Crystal & Symmetry & Case & Theory & Remark & Result \\
\hline
Hg$_2$Zn$_2$Se$_3$Te & P3m1 & - & r2SCAN meta-GGA & without LO-TO splitting & maximum zone-center phonon frequency (no LO-TO splitting) 221 1/cm \\
AgYSe$_2$ & C2 & - & PBEsol+SOC & - & computed E$_g$ 0.83 eV \\
ZnSiSb2 & I-42d & - & DFT (PBEsol) & - & stiffness matrix element C13 42.22 GPa; stiffness matrix element C33 85.16 GPa; stiffness matrix element C44 41.52 GPa; Poisson's ratio (Hill) 0.262; speed of sound (longitudinal, polycrystalline) 4.385 km/s; transverse wave speed c$_T$ in a polycrystalline solid 2.492 km/s \\
Zn$_6$PdCa & P4/mmm & - & r2SCAN meta-GGA & - & lowest q = 0 optical phonon frequency ν$_{opt}$ (minus sign if imaginary) 29.09 1/cm \\
SnHg2TeSSe & P21 & at 1 GPa & HSE06 hybrid DFT & - & computed minimum direct band gap 1.389 eV \\
AlGaInAs$_3$ & C222$_1$ & - & PET-OMAD-S+D3(BJ) (machine-learned potential) & - & cell volume per atom 23.7 Å³ per atom \\
D022 Al$_3$Hf & I4/mmm & - & AM05 & - & computed E$_g$ 0.00 eV \\
SnNb$_2$Se$_6$ & P$\bar{3}$m1 & - & HSE06+D3(BJ) & - & bulk modulus B$_0$ 52 GPa \\
BeMgSe$_2$ & Cm & - & HSE12s & - & computed minimum direct band gap 3.986 eV \\
W$_5$Ta & Cmmm & pressure: 3 GPa & r2SCAN meta-GGA & - & cell volume per atom 16.0 Å³ per atom \\
BeCd3Te4 & I-42m & - & DFT-LDA & - & formation enthalpy -0.34 eV/atom \\
CaSrSTe & R3m & - & optB88-vdW & - & directional harmonic mean hole mass ⟨1/m$_h$*⟩⁻¹ 0.415 m_e \\
A15 V3Sb & Pm-3n & - & r2SCAN meta-GGA & - & DOS within ~0.2 eV of E$_F$ 0.525 states/eV per atom \\
ZrHfSe$_2$Te$_2$ & P$\bar{3}$m1 & (0001) biaxial strain, ε$_∥$ = +1%, ε$_⊥$ = 0 & DFT-LDA & - & DOS within ~0.2 eV of E$_F$ 0.248 states/eV per atom \\
Ge$_3$Si$_5$ & R3m & at the lattice parameters of Sn$_3$Si$_5$ & r2SCAN meta-GGA & without LO-TO splitting & maximum zone-center phonon frequency (no LO-TO splitting) 403 1/cm \\
CdPd$_5$ & P4/mmm & - & DFT (PBEsol) & without LO-TO splitting & maximum zone-center phonon frequency (no LO-TO splitting) 217 1/cm \\